First-principles data

Q: What does DD-r2SCAN give for Sn replacing Ga paired with F in an interstitial position (Sn_Ga–F_i) in gallium nitride (GaN) (in its lowest form at each charge) (remark: not checked against measurements)?
A: The P_min (q = 0), lowest principal value of the elastic dipole tensor Pij (P > 0 for expansion) is 16.9 eV, the P2 (q = 0), elastic dipole tensor eigenvalue with P1 ≤ P2 ≤ P3 (positive for expansion) is 17.6 eV and the elastic dipole tensor, max. principal value (q = 0, > 0 for expansion) is 19.3 eV.

Q: What does HSE give for Sn replacing Zn paired with a Zn vacancy (Sn_Zn–V_Zn) in zinc-blende ZnS (in the lowest form on its migration path) (remark: a rival form or path lies close; not checked against measurements)?
A: The P_min (q = 0), lowest principal value of the elastic dipole tensor Pij (P > 0 for expansion) is 1.7 eV, the P2 (q = 0), elastic dipole tensor eigenvalue with P1 ≤ P2 ≤ P3 (positive for expansion) is 1.7 eV and the elastic dipole tensor, max. principal value (q = 0, > 0 for expansion) is 2.0 eV.

Task: estimate the HSE result for Mg replacing Hf paired with Y replacing Hf (Mg_Hf–Y_Hf) in m-hafnium oxide (in its lowest form at each charge) (remark: the supercell may bias an open shell's anisotropy; not checked against measurements).
Answer: P_min (q = 0), lowest principal value of the elastic dipole tensor Pij (P > 0 for expansion) 3.9 eV, P2 (q = 0), elastic dipole tensor eigenvalue with P1 ≤ P2 ≤ P3 (positive for expansion) 6.6 eV and elastic dipole tensor, max. principal value (q = 0, > 0 for expansion) 14.1 eV

Task: estimate the DD-r2SCAN result for Te on As's site next to interstitial H in zinc-blende GaAs (space group F-43m) (in its lowest form at each charge).
Answer: P_min (q = 0), lowest principal value of the elastic dipole tensor Pij (P > 0 for expansion) 7.1 eV, P2 (q = 0), elastic dipole tensor eigenvalue with P1 ≤ P2 ≤ P3 (positive for expansion) 7.1 eV and elastic dipole tensor, max. principal value (q = 0, > 0 for expansion) 7.7 eV

Q: What does DD-r2SCAN give for Co replacing Y (Co_Y) in cubic yttrium oxide (in its lowest form at each charge) (remark: the supercell may bias an open shell's anisotropy; not checked against measurements)?
A: The minimum principal component of the elastic dipole tensor, charge state -2, Fermi level at the valence band maximum (positive for expansion) is 0.7 eV, the median eigenvalue of Pij for q = -2 and EF = Ev (positive = lattice expansion) is 2.6 eV and the highest elastic dipole principal value for the defect with charge -2, Fermi level at the top of the valence band (expansion positive) is 7.4 eV.

Q: What does DD-r2SCAN give for a Si-on-Hf antisite paired with a Si-on-Hf antisite (Si_Hf–Si_Hf) in zircon-type hafnium silicate (in its lowest form at each charge) (remark: not checked against measurements)?
A: The minimum principal component of the elastic dipole tensor, charge state -2, Fermi level at the valence band maximum (positive for expansion) is 13.5 eV, the median eigenvalue of Pij for q = -2 and EF = Ev (positive = lattice expansion) is 15.1 eV and the highest elastic dipole principal value for the defect with charge -2, Fermi level at the top of the valence band (expansion positive) is 25.6 eV.

Q: What does HSE give for a Si-on-C antisite paired with vanadium replacing Si in 4H-silicon carbide (space group P6_3mc, hexagonal) (in its lowest form at each charge) (remark: not checked against measurements)?
A: The minimum principal component of the elastic dipole tensor, charge state +1, Fermi level at the valence band maximum (positive for expansion) is 7.2 eV, the median eigenvalue of Pij for q = +1 and EF = Ev (positive = lattice expansion) is 28.5 eV and the highest elastic dipole principal value for the defect with charge +1, Fermi level at the top of the valence band (expansion positive) is 28.5 eV.

Q: What does DD-r2SCAN give for Ge replacing Zr paired with La replacing Zr (Ge_Zr–La_Zr) in monoclinic zirconia (space group P2_1/c, monoclinic) (in its lowest form at each charge) (remark: not checked against measurements)?
A: The minimum principal component of the elastic dipole tensor, charge state -1, Fermi level at the valence band maximum (positive for expansion) is -0.4 eV, the median eigenvalue of Pij for q = -1 and EF = Ev (positive = lattice expansion) is 10.1 eV and the highest elastic dipole principal value for the defect with charge -1, Fermi level at the top of the valence band (expansion positive) is 22.5 eV.

Task: estimate the DD-r2SCAN result for Cl replacing O paired with Zr replacing Al (Cl_O–Zr_Al) in sapphire (alumina) (in its lowest form at each charge) (remark: the pair may not be bound; not checked against measurements).
Answer: minimum principal component of the elastic dipole tensor, charge state +2, Fermi level at the valence band maximum (positive for expansion) 26.9 eV, median eigenvalue of Pij for q = +2 and EF = Ev (positive = lattice expansion) 35.7 eV and highest elastic dipole principal value for the defect with charge +2, Fermi level at the top of the valence band (expansion positive) 45.4 eV

Task: estimate the HSE result for Hf replacing B paired with a B vacancy (Hf_B–V_B) in c-boron nitride (in the lowest form on its migration path) (remark: not checked against measurements).
Answer: minimum principal component of the elastic dipole tensor, charge state -2, Fermi level at the valence band maximum (positive for expansion) 16.7 eV, median eigenvalue of Pij for q = -2 and EF = Ev (positive = lattice expansion) 47.6 eV and highest elastic dipole principal value for the defect with charge -2, Fermi level at the top of the valence band (expansion positive) 59.5 eV

Q: What does r²SCAN give for Ni in an interstitial position (Ni_i) in magnesium oxide (MgO) (in the lowest form on its migration path) (remark: a rival form or path lies close; the supercell may bias an open shell's anisotropy; not checked against measurements)?
A: The minimum principal component of the elastic dipole tensor, charge state +2, Fermi level at the valence band maximum (positive for expansion) is 23.6 eV, the median eigenvalue of Pij for q = +2 and EF = Ev (positive = lattice expansion) is 25.0 eV and the highest elastic dipole principal value for the defect with charge +2, Fermi level at the top of the valence band (expansion positive) is 25.2 eV.

Q: What does r²SCAN give for Ge on Si's site next to interstitial O in alpha-quartz SiO2 (space group P3221) (in its lowest form at each charge) (remark: not checked against measurements)?
A: The P_min (q = 0), lowest principal value of the elastic dipole tensor Pij (P > 0 for expansion) is 0.0 eV, the P2 (q = 0), elastic dipole tensor eigenvalue with P1 ≤ P2 ≤ P3 (positive for expansion) is 2.5 eV and the elastic dipole tensor, max. principal value (q = 0, > 0 for expansion) is 11.3 eV.

Q: What does HSE give for a substitutional B impurity paired with a substitutional Bi impurity (B_Si–Bi_Si) in silicon (Si) (in its lowest form at each charge)?
A: The P_min (q = 0), lowest principal value of the elastic dipole tensor Pij (P > 0 for expansion) is -1.8 eV, the P2 (q = 0), elastic dipole tensor eigenvalue with P1 ≤ P2 ≤ P3 (positive for expansion) is -1.8 eV and the elastic dipole tensor, max. principal value (q = 0, > 0 for expansion) is 0.3 eV.

Task: estimate the DD-r2SCAN result for N on O's site next to interstitial H in alpha-quartz GeO2 (space group P3121) (in its lowest form at each charge) (remark: not checked against measurements).
Answer: P_min (q = 0), lowest principal value of the elastic dipole tensor Pij (P > 0 for expansion) -0.4 eV, P2 (q = 0), elastic dipole tensor eigenvalue with P1 ≤ P2 ≤ P3 (positive for expansion) 0.6 eV and elastic dipole tensor, max. principal value (q = 0, > 0 for expansion) 3.0 eV

Q: What does r²SCAN give for Ti replacing Ga paired with a Ga vacancy (Ti_Ga–V_Ga) in β-gallium oxide (in its lowest form at each charge) (remark: the supercell may bias an open shell's anisotropy; not checked against measurements)?
A: The P_min (q = 0), lowest principal value of the elastic dipole tensor Pij (P > 0 for expansion) is -11.0 eV, the P2 (q = 0), elastic dipole tensor eigenvalue with P1 ≤ P2 ≤ P3 (positive for expansion) is -4.3 eV and the elastic dipole tensor, max. principal value (q = 0, > 0 for expansion) is 3.6 eV.

Q: What does DD-r2SCAN give for vanadium (V, which isn't a vacancy) on Al's site in wurtzite AlN (space group P63mc) (in its lowest form at each charge) (remark: not checked against measurements)?
A: The minimum principal component of the elastic dipole tensor, charge state +2, Fermi level at the valence band maximum (positive for expansion) is -4.6 eV, the median eigenvalue of Pij for q = +2 and EF = Ev (positive = lattice expansion) is -4.6 eV and the highest elastic dipole principal value for the defect with charge +2, Fermi level at the top of the valence band (expansion positive) is 11.6 eV.

Task: estimate the DD-r2SCAN result for Ge replacing La paired with Y replacing La (Ge_La–Y_La) in hexagonal lanthanum oxide (space group P-3m1, trigonal) (in its lowest form at each charge) (remark: not checked against measurements).
Answer: minimum principal component of the elastic dipole tensor, charge state +1, Fermi level at the valence band maximum (positive for expansion) -17.7 eV, median eigenvalue of Pij for q = +1 and EF = Ev (positive = lattice expansion) -15.2 eV and highest elastic dipole principal value for the defect with charge +1, Fermi level at the top of the valence band (expansion positive) 2.3 eV

Task: estimate the r²SCAN result for a Se vacancy (V_Se) in zinc selenide (ZnSe) (in its lowest form at each charge) (remark: not checked against measurements).
Answer: P_min (q = 0), lowest principal value of the elastic dipole tensor Pij (P > 0 for expansion) -12.9 eV, P2 (q = 0), elastic dipole tensor eigenvalue with P1 ≤ P2 ≤ P3 (positive for expansion) -12.9 eV and elastic dipole tensor, max. principal value (q = 0, > 0 for expansion) -4.8 eV

Q: What does DD-r2SCAN give for a substitutional S impurity (S_Ge) in germanium (Ge) (in its lowest form at each charge)?
A: The P_min (q = 0), lowest principal value of the elastic dipole tensor Pij (P > 0 for expansion) is -2.8 eV, the P2 (q = 0), elastic dipole tensor eigenvalue with P1 ≤ P2 ≤ P3 (positive for expansion) is -2.8 eV and the elastic dipole tensor, max. principal value (q = 0, > 0 for expansion) is 10.1 eV.

Task: estimate the HSE result for Pt in an interstitial position (Pt_i) in zinc oxide (ZnO) (in the lowest form on its migration path) (remark: a rival form or path lies close; the supercell may bias an open shell's anisotropy; not checked against measurements).
Answer: minimum principal component of the elastic dipole tensor, charge state +1, Fermi level at the valence band maximum (positive for expansion) 17.0 eV, median eigenvalue of Pij for q = +1 and EF = Ev (positive = lattice expansion) 18.8 eV and highest elastic dipole principal value for the defect with charge +1, Fermi level at the top of the valence band (expansion positive) 26.1 eV

Q: What does r²SCAN give for Cr replacing Ga (Cr_Ga) in gallium antimonide (GaSb) (in its lowest form at each charge) (remark: not checked against measurements)?
A: The P_min (q = 0), lowest principal value of the elastic dipole tensor Pij (P > 0 for expansion) is -1.9 eV, the P2 (q = 0), elastic dipole tensor eigenvalue with P1 ≤ P2 ≤ P3 (positive for expansion) is -1.1 eV and the elastic dipole tensor, max. principal value (q = 0, > 0 for expansion) is 4.7 eV.

Q: What does DD-r2SCAN give for F replacing O paired with N replacing O (F_O–N_O) in bixbyite scandium oxide (in its lowest form at each charge) (remark: the supercell may bias an open shell's anisotropy; not checked against measurements)?
A: The minimum principal component of the elastic dipole tensor, charge state +1, Fermi level at the valence band maximum (positive for expansion) is 2.8 eV, the median eigenvalue of Pij for q = +1 and EF = Ev (positive = lattice expansion) is 3.8 eV and the highest elastic dipole principal value for the defect with charge +1, Fermi level at the top of the valence band (expansion positive) is 6.1 eV.

Task: estimate the HSE result for Cd replacing In paired with a P-on-In antisite (Cd_In–P_In) in indium phosphide (InP) (in its lowest form at each charge).
Answer: P_min (q = 0), lowest principal value of the elastic dipole tensor Pij (P > 0 for expansion) -8.2 eV, P2 (q = 0), elastic dipole tensor eigenvalue with P1 ≤ P2 ≤ P3 (positive for expansion) -7.4 eV and elastic dipole tensor, max. principal value (q = 0, > 0 for expansion) 0.6 eV

Q: What does HSE give for a substitutional B impurity paired with a substitutional Ge impurity (B_C–Ge_C) in carbon (C) (space group Fd-3m, cubic) (in its lowest form at each charge) (remark: the pair may not be bound)?
A: The minimum principal component of the elastic dipole tensor, charge state -1, Fermi level at the valence band maximum (positive for expansion) is 36.6 eV, the median eigenvalue of Pij for q = -1 and EF = Ev (positive = lattice expansion) is 36.6 eV and the highest elastic dipole principal value for the defect with charge -1, Fermi level at the top of the valence band (expansion positive) is 36.9 eV.

Q: What does HSE give for Cl in an interstitial position (Cl_i) in zirconium silicate (ZrSiO4) (space group I4_1/amd, tetragonal) (in the lowest form on its migration path) (remark: a rival form or path lies close; not checked against measurements)?
A: The minimum principal component of the elastic dipole tensor, charge state +1, Fermi level at the valence band maximum (positive for expansion) is 7.0 eV, the median eigenvalue of Pij for q = +1 and EF = Ev (positive = lattice expansion) is 19.0 eV and the highest elastic dipole principal value for the defect with charge +1, Fermi level at the top of the valence band (expansion positive) is 22.2 eV.

Q: What does DD-r2SCAN give for C on O's site next to La on Zr's site in HfZrO4 (space group Pc) (an ordered alloy, in its lowest form at each charge) (remark: not checked against measurements)?
A: The minimum principal component of the elastic dipole tensor, charge state -1, Fermi level at the valence band maximum (positive for expansion) is 14.7 eV, the median eigenvalue of Pij for q = -1 and EF = Ev (positive = lattice expansion) is 20.5 eV and the highest elastic dipole principal value for the defect with charge -1, Fermi level at the top of the valence band (expansion positive) is 33.5 eV.

Q: What does DD-r2SCAN give for Na replacing Cu (Na_Cu) in cuprite cuprous oxide (in its lowest form at each charge) (remark: not checked against measurements)?
A: The P_min (q = 0), lowest principal value of the elastic dipole tensor Pij (P > 0 for expansion) is 5.3 eV, the P2 (q = 0), elastic dipole tensor eigenvalue with P1 ≤ P2 ≤ P3 (positive for expansion) is 5.3 eV and the elastic dipole tensor, max. principal value (q = 0, > 0 for expansion) is 7.1 eV.

Q: What does HSE give for F on O's site next to F on O's site in Si2N2O (space group Cmc21) (in its lowest form at each charge) (remark: the pair may not be bound; not checked against measurements)?
A: The minimum principal component of the elastic dipole tensor, charge state +2, Fermi level at the valence band maximum (positive for expansion) is -8.8 eV, the median eigenvalue of Pij for q = +2 and EF = Ev (positive = lattice expansion) is -0.6 eV and the highest elastic dipole principal value for the defect with charge +2, Fermi level at the top of the valence band (expansion positive) is 3.2 eV.

Task: estimate the HSE result for Al replacing Sn paired with Sb replacing Sn (Al_Sn–Sb_Sn) in rutile tin dioxide (in its lowest form at each charge) (remark: the supercell may bias an open shell's anisotropy; not checked against measurements).
Answer: minimum principal component of the elastic dipole tensor, charge state +1, Fermi level at the valence band maximum (positive for expansion) -19.9 eV, median eigenvalue of Pij for q = +1 and EF = Ev (positive = lattice expansion) -16.0 eV and highest elastic dipole principal value for the defect with charge +1, Fermi level at the top of the valence band (expansion positive) -3.6 eV

Q: What does DD-r2SCAN give for N replacing O paired with Ti replacing In (N_O–Ti_In) in c-indium oxide (in its lowest form at each charge) (remark: not checked against measurements)?
A: The P_min (q = 0), lowest principal value of the elastic dipole tensor Pij (P > 0 for expansion) is -7.6 eV, the P2 (q = 0), elastic dipole tensor eigenvalue with P1 ≤ P2 ≤ P3 (positive for expansion) is -7.0 eV and the elastic dipole tensor, max. principal value (q = 0, > 0 for expansion) is -6.6 eV.